Relaxed structures from a DFT study of these cases:
- interstitial C in Nb (Im-3m)
- interstitial C next to a vacancy of Nb in Nb (Im-3m)

They can include metastable forms and reference structures, such as a clean host or a free molecule. Learned potentials proposed many of the starting structures, and made any amorphous part.

A periodic cell (1 C and 216 Nb atoms), relaxed in r2SCAN:
217
Lattice="-9.9131 9.9131 9.9131 9.9131 -9.9131 9.9131 9.9131 9.9131 -9.9131" pbc="T T T"
Nb 9.866 9.866 -6.521
Nb 4.964 4.964 -4.963
Nb 11.565 8.241 -4.926
Nb 8.254 8.254 -4.95
Nb 8.241 11.565 -4.926
Nb 6.617 3.304 -3.299
Nb 16.514 3.304 -3.299
Nb 3.304 6.617 -3.299
Nb 6.613 6.613 -3.302
Nb 9.92 6.595 -3.305
Nb 13.21 6.595 -3.305
Nb 6.595 9.92 -3.305
Nb 9.901 9.901 -3.259
Nb 6.595 13.21 -3.305
Nb 3.304 16.514 -3.299
Nb 11.565 1.652 -1.654
Nb 11.565 4.941 -1.653
Nb 4.967 4.967 -1.659
Nb 8.26 8.26 -1.654
Nb 1.652 11.565 -1.654
Nb 4.941 11.565 -1.653
Nb 8.245 1.652 -1.64
Nb 14.886 1.652 -1.64
Nb 8.259 4.953 -1.649
Nb 14.871 4.953 -1.649
Nb 1.652 8.245 -1.64
Nb 11.565 8.239 -1.638
Nb 4.953 8.259 -1.649
Nb 8.239 11.565 -1.638
Nb 1.652 14.886 -1.64
Nb 4.953 14.871 -1.649
Nb 9.909 0.008 0
Nb 13.222 0.008 0
Nb 0.075 0.075 0
Nb 3.229 0.075 0
C 1.652 1.652 0
Nb 0.075 3.229 0
Nb 3.229 3.229 0
Nb 6.576 3.311 0
Nb 9.909 3.296 0
Nb 13.222 3.296 0
Nb 3.311 6.576 0
Nb 6.613 6.613 0
Nb 9.913 6.594 0
Nb 13.218 6.594 0
Nb 0.008 9.909 0
Nb 3.296 9.909 0
Nb 6.594 9.913 0
Nb 9.906 9.906 0
Nb 0.008 13.222 0
Nb 3.296 13.222 0
Nb 6.594 13.218 0
Nb 8.259 -1.648 1.649
Nb 14.871 -1.648 1.649
Nb 8.245 1.652 1.64
Nb 14.886 1.652 1.64
Nb 8.259 4.953 1.649
Nb 14.871 4.953 1.649
Nb 1.652 8.245 1.64
Nb 11.565 8.239 1.638
Nb -1.648 8.259 1.649
Nb 4.953 8.259 1.649
Nb 8.239 11.565 1.638
Nb -1.648 14.871 1.649
Nb 1.652 14.886 1.64
Nb 4.953 14.871 1.649
Nb 1.652 -1.647 1.673
Nb 11.565 -1.637 1.653
Nb -1.647 1.652 1.673
Nb 4.952 1.652 1.673
Nb 11.565 1.652 1.654
Nb 11.565 4.941 1.653
Nb 1.652 4.952 1.673
Nb 4.967 4.967 1.659
Nb 8.26 8.26 1.654
Nb -1.637 11.565 1.653
Nb 1.652 11.565 1.654
Nb 4.941 11.565 1.653
Nb 1.652 1.652 2.071
Nb 9.92 -3.29 3.305
Nb 13.21 -3.29 3.305
Nb 6.617 0 3.299
Nb 9.912 0.004 3.303
Nb 13.218 0.004 3.303
Nb 16.514 0 3.299
Nb 6.617 3.304 3.299
Nb 9.912 3.3 3.303
Nb 13.218 3.3 3.303
Nb 16.514 3.304 3.299
Nb 0 6.617 3.299
Nb 3.304 6.617 3.299
Nb 6.613 6.613 3.302
Nb 9.92 6.595 3.305
Nb 13.21 6.595 3.305
Nb -3.29 9.92 3.305
Nb 0.004 9.912 3.303
Nb 3.3 9.912 3.303
Nb 6.595 9.92 3.305
Nb 9.901 9.901 3.259
Nb -3.29 13.21 3.305
Nb 0.004 13.218 3.303
Nb 3.3 13.218 3.303
Nb 6.595 13.21 3.305
Nb 0 16.514 3.299
Nb 3.304 16.514 3.299
Nb 3.351 -0.047 3.392
Nb -0.047 3.351 3.392
Nb 3.351 3.351 3.392
Nb 8.254 -4.949 4.95
Nb 8.272 1.652 4.95
Nb 14.859 1.652 4.95
Nb 11.565 8.241 4.926
Nb -4.949 8.254 4.95
Nb 1.652 8.272 4.95
Nb 8.254 8.254 4.95
Nb 8.241 11.565 4.926
Nb 1.652 14.859 4.95
Nb 4.964 -1.659 4.963
Nb 8.266 -1.647 4.957
Nb 11.565 -1.642 4.963
Nb 14.864 -1.647 4.957
Nb 4.976 1.652 4.987
Nb 11.565 1.652 4.957
Nb 11.565 4.946 4.963
Nb -1.659 4.964 4.963
Nb 1.652 4.976 4.987
Nb 4.964 4.964 4.963
Nb 8.266 4.951 4.957
Nb 14.864 4.951 4.957
Nb -1.647 8.266 4.957
Nb 4.951 8.266 4.957
Nb -1.642 11.565 4.963
Nb 1.652 11.565 4.957
Nb 4.946 11.565 4.963
Nb -1.647 14.864 4.957
Nb 4.951 14.864 4.957
Nb 1.652 1.652 5.082
Nb 9.866 9.866 6.521
Nb 6.605 -3.3 6.611
Nb 9.913 -3.296 6.614
Nb 6.623 0.007 6.608
Nb 9.917 -0.001 6.611
Nb 13.213 -0.001 6.611
Nb 6.623 3.297 6.608
Nb 9.917 3.305 6.611
Nb 13.213 3.305 6.611
Nb -3.3 6.605 6.611
Nb 0.007 6.623 6.608
Nb 3.297 6.623 6.608
Nb 6.605 6.605 6.611
Nb 9.913 6.6 6.614
Nb -3.296 9.913 6.614
Nb -0.001 9.917 6.611
Nb 3.305 9.917 6.611
Nb 6.6 9.913 6.614
Nb -0.001 13.213 6.611
Nb 3.305 13.213 6.611
Nb 3.317 -0.013 6.655
Nb -0.013 3.317 6.655
Nb 3.317 3.317 6.655
Nb 11.565 -4.962 8.24
Nb -4.962 11.565 8.24
Nb 8.25 -4.946 8.254
Nb 4.958 -1.653 8.259
Nb 8.265 -1.654 8.264
Nb 1.652 1.652 8.284
Nb 4.978 1.652 8.275
Nb 8.276 1.652 8.261
Nb -1.653 4.958 8.259
Nb 1.652 4.978 8.275
Nb 4.958 4.958 8.259
Nb 8.265 4.958 8.264
Nb -4.946 8.25 8.254
Nb -1.654 8.265 8.264
Nb 1.652 8.276 8.261
Nb 4.958 8.265 8.264
Nb 8.25 8.25 8.254
Nb 6.641 -6.602 9.913
Nb 6.605 -3.3 9.913
Nb 9.906 -3.337 9.913
Nb 3.311 -0.007 9.913
Nb 6.623 0 9.913
Nb -0.007 3.311 9.913
Nb 3.311 3.311 9.913
Nb 6.623 3.305 9.913
Nb -6.602 6.641 9.913
Nb -3.3 6.605 9.913
Nb 0 6.623 9.913
Nb 3.305 6.623 9.913
Nb 6.605 6.605 9.913
Nb 9.906 6.641 9.913
Nb -3.337 9.906 9.913
Nb 6.641 9.906 9.913
Nb 1.652 1.652 11.542
Nb 8.25 -4.946 11.572
Nb 4.958 -1.653 11.567
Nb 4.978 1.652 11.551
Nb -1.653 4.958 11.567
Nb 1.652 4.978 11.551
Nb 4.958 4.958 11.567
Nb -4.946 8.25 11.572
Nb 8.25 8.25 11.572
Nb 6.605 -3.3 13.215
Nb 3.317 -0.013 13.172
Nb -0.013 3.317 13.172
Nb 3.317 3.317 13.172
Nb -3.3 6.605 13.215
Nb 6.605 6.605 13.215
Nb 1.652 1.652 14.744
Nb 4.976 1.652 14.839
Nb 1.652 4.976 14.839
Nb 3.351 -0.047 16.434
Nb -0.047 3.351 16.434
Nb 3.351 3.351 16.434
Nb 1.652 1.652 17.755
Nb 1.652 -1.647 18.153
Nb -1.647 1.652 18.153

A periodic cell (1 C and 215 Nb atoms), relaxed in r2SCAN:
216
Lattice="-9.9131 9.9131 9.9131 9.9131 -9.9131 9.9131 9.9131 9.9131 -9.9131" pbc="T T T"
Nb 9.913 6.628 -6.626
Nb 6.628 9.876 -6.628
Nb 6.601 13.198 -6.601
Nb 4.957 8.237 -4.957
Nb 8.254 8.245 -4.977
Nb 11.572 8.245 -4.977
Nb 4.959 11.537 -4.959
Nb 8.252 11.557 -4.992
Nb 4.95 14.847 -4.95
Nb 9.913 3.304 -3.296
Nb 3.309 6.596 -3.309
Nb 6.615 6.596 -3.305
Nb 9.913 6.617 -3.313
Nb 13.211 6.596 -3.305
Nb 3.303 9.907 -3.303
Nb 6.616 9.9 -3.315
Nb 3.303 13.215 -3.303
Nb 6.611 13.199 -3.312
Nb 3.303 16.509 -3.303
Nb 4.965 4.941 -1.653
Nb 14.862 4.941 -1.653
Nb 1.695 5.022 -1.695
Nb 8.261 4.956 -1.653
Nb 11.565 4.956 -1.653
Nb 1.663 8.304 -1.663
Nb 4.969 8.257 -1.65
Nb 8.265 8.264 -1.654
Nb 1.655 11.581 -1.655
Nb 4.964 11.566 -1.655
Nb 1.661 14.884 -1.661
Nb 8.26 1.655 -1.649
Nb 11.567 1.655 -1.649
Nb 4.956 14.868 -1.648
Nb 1.614 18.203 -1.614
Nb 1.521 1.62 -1.521
Nb 3.344 0.004 0
Nb 6.594 0.005 0
Nb 9.913 0.007 0
Nb 13.232 0.005 0
Nb 16.482 0.004 0
C 0 1.528 0
Nb 3.288 3.32 0
Nb 6.591 3.292 0
Nb 9.913 3.316 0
Nb 13.235 3.292 0
Nb 0 3.728 0
Nb 3.322 6.633 0
Nb 6.622 6.609 0
Nb 9.913 6.615 0
Nb 13.204 6.609 0
Nb 0 6.721 0
Nb 0 9.946 0
Nb 3.322 9.931 0
Nb 6.616 9.914 0
Nb 0 13.225 0
Nb 3.307 13.229 0
Nb 0 16.482 0
Nb -1.521 1.62 1.521
Nb 1.521 1.62 1.521
Nb 8.259 -1.649 1.648
Nb 11.568 -1.649 1.648
Nb 8.26 1.655 1.649
Nb 11.567 1.655 1.649
Nb 4.956 14.868 1.648
Nb -1.614 18.203 1.614
Nb 1.614 18.203 1.614
Nb 4.921 1.644 1.661
Nb 14.906 1.644 1.661
Nb 4.965 4.941 1.653
Nb 14.862 4.941 1.653
Nb -1.695 5.022 1.695
Nb 1.695 5.022 1.695
Nb 8.261 4.956 1.653
Nb 11.565 4.956 1.653
Nb -1.663 8.304 1.663
Nb 1.663 8.304 1.663
Nb 4.969 8.257 1.65
Nb 8.265 8.264 1.654
Nb -1.655 11.581 1.655
Nb 1.655 11.581 1.655
Nb 4.964 11.566 1.655
Nb -1.661 14.884 1.661
Nb 1.661 14.884 1.661
Nb 0 0.004 3.344
Nb 3.285 -0.037 3.285
Nb 6.598 -0.013 3.297
Nb 9.913 0.001 3.297
Nb 13.229 -0.013 3.297
Nb 0 3.32 3.288
Nb 3.312 3.285 3.312
Nb 6.601 3.286 3.302
Nb 9.913 3.304 3.296
Nb 13.225 3.286 3.302
Nb -3.309 6.596 3.309
Nb 0 6.633 3.322
Nb 3.309 6.596 3.309
Nb 6.615 6.596 3.305
Nb 9.913 6.617 3.313
Nb 13.211 6.596 3.305
Nb -3.303 9.907 3.303
Nb 0 9.931 3.322
Nb 3.303 9.907 3.303
Nb 6.616 9.9 3.315
Nb -3.303 13.215 3.303
Nb 0 13.229 3.307
Nb 3.303 13.215 3.303
Nb 6.611 13.199 3.312
Nb -3.303 16.509 3.303
Nb 3.303 16.509 3.303
Nb 8.263 -1.657 4.944
Nb 11.563 -1.657 4.944
Nb 1.661 1.644 4.921
Nb 8.258 1.653 4.949
Nb 11.568 1.653 4.949
Nb -4.95 14.847 4.95
Nb 4.95 14.847 4.95
Nb 4.957 -1.676 4.957
Nb 4.954 1.624 4.954
Nb -1.653 4.941 4.965
Nb 1.653 4.941 4.965
Nb 4.963 4.934 4.963
Nb 8.265 4.955 4.957
Nb 11.561 4.955 4.957
Nb -4.957 8.237 4.957
Nb 4.957 8.237 4.957
Nb 8.254 8.245 4.977
Nb 11.572 8.245 4.977
Nb -1.65 8.257 4.969
Nb 1.65 8.257 4.969
Nb -4.959 11.537 4.959
Nb 4.959 11.537 4.959
Nb -1.655 11.566 4.964
Nb 1.655 11.566 4.964
Nb 8.252 11.557 4.992
Nb -1.648 14.868 4.956
Nb 1.648 14.868 4.956
Nb 9.913 -6.593 6.625
Nb 6.604 -3.317 6.604
Nb 9.913 -3.281 6.591
Nb 0 0.005 6.594
Nb 3.297 -0.013 6.598
Nb 6.61 -0.006 6.61
Nb 9.913 0.018 6.592
Nb 0 3.292 6.591
Nb 3.302 3.286 6.601
Nb 6.61 3.302 6.61
Nb 9.913 3.316 6.606
Nb -3.305 6.596 6.615
Nb 0 6.609 6.622
Nb 3.305 6.596 6.615
Nb 6.61 6.596 6.61
Nb 9.913 6.628 6.626
Nb -6.628 9.876 6.628
Nb -3.315 9.9 6.616
Nb 0 9.914 6.616
Nb 3.315 9.9 6.616
Nb 6.628 9.876 6.628
Nb -6.601 13.198 6.601
Nb -3.312 13.199 6.611
Nb 3.312 13.199 6.611
Nb 6.601 13.198 6.601
Nb 8.218 -4.891 8.218
Nb 8.25 -1.609 8.25
Nb 4.944 -1.657 8.263
Nb 1.648 -1.649 8.259
Nb -1.649 1.655 8.26
Nb 1.649 1.655 8.26
Nb 4.949 1.653 8.258
Nb 8.258 1.668 8.258
Nb -1.653 4.956 8.261
Nb 1.653 4.956 8.261
Nb 4.957 4.955 8.265
Nb 8.252 4.971 8.252
Nb -4.977 8.245 8.254
Nb 4.977 8.245 8.254
Nb -1.654 8.264 8.265
Nb 1.654 8.264 8.265
Nb 8.299 8.289 8.299
Nb -4.992 11.557 8.252
Nb 4.992 11.557 8.252
Nb 8.392 -8.293 8.392
Nb 6.625 -6.593 9.913
Nb 6.591 -3.281 9.913
Nb 0 0.007 9.913
Nb 3.297 0.001 9.913
Nb 6.592 0.018 9.913
Nb -3.296 3.304 9.913
Nb 0 3.316 9.913
Nb 3.296 3.304 9.913
Nb 6.606 3.316 9.913
Nb -6.626 6.628 9.913
Nb -3.313 6.617 9.913
Nb 0 6.615 9.913
Nb 3.313 6.617 9.913
Nb 6.626 6.628 9.913
Nb 4.944 -1.657 11.563
Nb 1.648 -1.649 11.568
Nb -1.649 1.655 11.567
Nb 1.649 1.655 11.567
Nb 4.949 1.653 11.568
Nb -1.653 4.956 11.565
Nb 1.653 4.956 11.565
Nb 4.957 4.955 11.561
Nb -4.977 8.245 11.572
Nb 4.977 8.245 11.572
Nb 0 0.005 13.232
Nb 3.297 -0.013 13.229
Nb 0 3.292 13.235
Nb 3.302 3.286 13.225
Nb -3.305 6.596 13.211
Nb 0 6.609 13.204
Nb 3.305 6.596 13.211
Nb 1.661 1.644 14.906
Nb -1.653 4.941 14.862
Nb 1.653 4.941 14.862
Nb 0 0.004 16.482
